Simulation summary

- subsurface interstitial H under the N-terminated ε-TaN(10-11) surface, 1.2 H atoms/nm², lowest-energy site 2.15–4.3 Å below the surface: rev-vdW-DF2 largest shift in a host atom's position 0.04 angstrom, energy cost of distorting the host lattice 0.07 eV
- P/Ru(10-10), phosphorus coverage of 1.4 nm⁻², most stable position: rev-vdW-DF2 largest shift in a host atom's position 0.05 angstrom, energy cost of distorting the host lattice 0.07 eV
- atomic C on the Si/Ti-terminated C54-TiSi2(131) surface, lattice labelled with a < b < c, θ = 1.4 C atoms nm⁻², preferred site: rev-vdW-DF2 largest shift in a host atom's position 0.91 angstrom, energy cost of distorting the host lattice 0.72 eV
- Al/Ru-terminated RuAl(110) with O in a subsurface interstitial position, O coverage 10.5 atoms/nm² (8 per cell), most weakly bound atom at its most stable subsurface site within 2.15 Å of the surface, the rest staying adsorbed: rev-vdW-DF2 Δr_max of the host atoms (due to all O in the cell) 0.99 angstrom, host deformation energy E_def (per cell, all O atoms combined) 2.13 eV
- atomic S on the stepped Ir(211) surface, 1.4 S atoms/nm², most stable site: rev-vdW-DF2 largest shift in a host atom's position 0.10 angstrom, energy cost of distorting the host lattice 0.20 eV
- subsurface interstitial F under the Al-terminated Al3Ti(110) surface, 1.4 F atoms/nm², most stable site 2.15 to 5 Å deep: rev-vdW-DF2 largest shift in a host atom's position 0.39 angstrom, energy cost of distorting the host lattice 1.01 eV
- subsurface interstitial O under the Ni/Si-terminated NiSi(010) surface, axes b < a < c, 1.7 O atoms/nm², most stable site up to 2.15 Å deep: rev-vdW-DF2 largest shift in a host atom's position 1.19 angstrom, energy cost of distorting the host lattice 2.02 eV
- B* on Al/Co-terminated CoAl(110), boron coverage of 1.5 nm⁻², most stable position: rev-vdW-DF2 largest shift in a host atom's position 0.08 angstrom, energy cost of distorting the host lattice 0.10 eV